DFT results

Compound & Functional & Remark & Result \\
\hline
Cu(100) on ZnAl$_{2}$S$_{4}$(100) & r²SCAN+rVV10 & this method failed a lab check: work of separation & work of interfacial separation 1.43 J m-2 \\
InAs(110) on Tm$_{2}$O$_{3}$(110) & r²SCAN+rVV10 & - & work of interfacial separation 0.645 J m-2; smallest cross-interface atomic separation 2.16 Å; potential step due to the interface dipole 1.48 eV \\
Fm-3m Rh2P(100) on P-31m Ta2N(0001) & r²SCAN+rVV10 & - & work of interfacial separation 6.25 J m-2; smallest cross-interface atomic separation 2.53 Å; contact potential difference Φ(film) − Φ(substrate) -0.0961 eV \\
ZrOS(110) on tetragonal BaTiO$_{3}$(110) & r²SCAN+rVV10 & - & work of interfacial separation 1.57 J m-2; smallest cross-interface atomic separation 2.08 Å; potential step due to the interface dipole 1.99 eV \\
Pnnm PtO2(010) on P63/mmc BN(0001) & r²SCAN+rVV10 & - & work of interfacial separation 0.350 J m-2; smallest cross-interface atomic separation 2.71 Å; potential step due to the interface dipole 1.37 eV \\
MgSe$_{2}$(100) on Ge(100) & r²SCAN+rVV10 & - & work of interfacial separation 0.911 J m-2; smallest cross-interface atomic separation 2.33 Å; potential step due to the interface dipole 0.577 eV \\
V$_{3}$Sb(100) on Cu(110), coincidence cell 4 & r²SCAN+rVV10 & - & work of interfacial separation 3.40 J m-2; smallest cross-interface atomic separation 2.46 Å; contact potential difference Φ(film) − Φ(substrate) -0.960 eV \\
Ti$_{3}$B$_{4}$(001) on YF$_{3}$(010) & r²SCAN+rVV10 & this method failed a lab check: work of separation & work of interfacial separation 0.968 J m-2 \\
Ag(110) on cubic CdSe(110), coincidence cell 3 & r²SCAN+rVV10 & this method failed a lab check: work of separation & work of interfacial separation 0.940 J m-2 \\
F-43m LiAlSi(110) on Pm-3m BaSnO3(110) & r²SCAN+rVV10 & - & work of interfacial separation 2.03 J m-2; smallest cross-interface atomic separation 1.82 Å; potential step due to the interface dipole -0.413 eV \\
P-3m1 CaCd2P2(0001) on P-3m1 SrMg2N2(0001) & r²SCAN+rVV10 & - & work of interfacial separation 0.808 J m-2; smallest cross-interface atomic separation 2.45 Å; potential step due to the interface dipole 0.988 eV \\
Hf$_{2}$Si(001) on LaSb(100) & r²SCAN+rVV10 & - & work of interfacial separation 2.21 J m-2; smallest cross-interface atomic separation 3.25 Å; contact potential difference Φ(film) − Φ(substrate) 0.434 eV \\
Al(111) on Li$_{2}$O(111) & r²SCAN+rVV10 & this method failed a lab check: work of separation & work of interfacial separation 0.559 J m-2 \\
P21/m HfTe3(10-1) on F-43m SiC(110), fit 2 & r²SCAN+rVV10 & this method failed a lab check: work of separation & work of interfacial separation 0.975 J m-2 \\
Pnma ThSe2(001) on F-43m GaAs(111)A, fit 2 & r²SCAN+rVV10 & - & work of interfacial separation 0.703 J m-2; smallest cross-interface atomic separation 2.48 Å; potential step due to the interface dipole 0.191 eV \\
HfH$_{2}$(101) on Re(10$\bar{1}$0) & r²SCAN+rVV10 & - & work of interfacial separation 4.01 J m-2; smallest cross-interface atomic separation 1.81 Å; contact potential difference Φ(film) − Φ(substrate) -1.13 eV \\
Mg(10$\bar{1}$0) on MoP$_{2}$(010) & r²SCAN+rVV10 & - & work of interfacial separation 2.05 J m-2; smallest cross-interface atomic separation 2.67 Å; contact potential difference Φ(film) − Φ(substrate) -1.28 eV \\
I41md NbAs(103) on Ama2 Sr2GeSe4(010) & r²SCAN+rVV10 & this method failed a lab check: work of separation & work of interfacial separation 0.621 J m-2 \\
YSb(100) on In$_{4}$Se$_{3}$(010) & r²SCAN+rVV10 & this method failed a lab check: work of separation & work of interfacial separation 0.321 J m-2 \\
Pnma PdGe(111) on Fm-3m CaF2(111) & r²SCAN+rVV10 & this method failed a lab check: work of separation & work of interfacial separation 0.475 J m-2 \\
Mo(110) on top of Al$_{2}$O$_{3}$(0001) (corundum structure) & r²SCAN+rVV10 & this method failed a lab check: a work of adhesion's change between two substrates & work of separation (WoS) 1.42 J m-2; effective work of adhesion min(W$_{sep}$, 2γ_metal) 1.42 J m-2; equilibrium wetting angle θ$_{eq}$ 125 ° \\
InGaSb$_{2}$(100) [zincblende (110)] on ScVO$_{4}$(100) & r²SCAN+rVV10 & - & work of interfacial separation 0.575 J m-2; smallest cross-interface atomic separation 2.30 Å; potential step due to the interface dipole -0.383 eV \\
CuBS$_{2}$(110) on ZnCO$_{3}$(10$\bar{1}$4) & r²SCAN+rVV10 & - & work of interfacial separation 0.666 J m-2; smallest cross-interface atomic separation 1.44 Å; potential step due to the interface dipole 0.123 eV \\
P-6m2 GaSe(0001) on C2/c ZrMo2O8(20-1) & r²SCAN+rVV10 & - & work of interfacial separation 0.219 J m-2; smallest cross-interface atomic separation 2.95 Å; potential step due to the interface dipole -0.244 eV \\
Ba$_{2}$PCl(0001) on RuAl$_{2}$(001) & r²SCAN+rVV10 & - & work of interfacial separation 0.694 J m-2; smallest cross-interface atomic separation 2.47 Å; potential step due to the interface dipole -0.669 eV \\
NiGe(001) on 4H SiC(11$\bar{2}$0) & r²SCAN+rVV10 & this method failed a lab check: work of separation & work of interfacial separation 2.50 J m-2 \\
C2/m TaSb2(001) on Fm-3m Ag(111), fit 2 & r²SCAN+rVV10 & - & work of interfacial separation 2.06 J m-2; smallest cross-interface atomic separation 2.74 Å; contact potential difference Φ(film) − Φ(substrate) -0.670 eV \\
InGaZnO$_{4}$(11$\bar{2}$0) on BaMg$_{2}$As$_{2}$(0001) & r²SCAN+rVV10 & - & work of interfacial separation 1.76 J m-2; smallest cross-interface atomic separation 1.94 Å; potential step due to the interface dipole 0.956 eV \\
K$_{2}$Te(110) on GaAs(110) & r²SCAN+rVV10 & - & work of interfacial separation 0.486 J m-2; smallest cross-interface atomic separation 2.88 Å; potential step due to the interface dipole -2.20 eV \\
RbCl(100) on WSe$_{2}$(0001) & r²SCAN+rVV10 & - & work of interfacial separation 0.217 J m-2; smallest cross-interface atomic separation 3.54 Å; potential step due to the interface dipole -0.259 eV \\
NaI(110) on Sr$_{2}$PdO$_{3}$(001) & r²SCAN+rVV10 & - & work of interfacial separation 0.358 J m-2; smallest cross-interface atomic separation 2.32 Å; potential step due to the interface dipole 1.13 eV \\
I41md TaAs(103) on R-3m Sb2Te3(0001) & r²SCAN+rVV10 & this method failed a lab check: work of separation & work of interfacial separation 0.470 J m-2 \\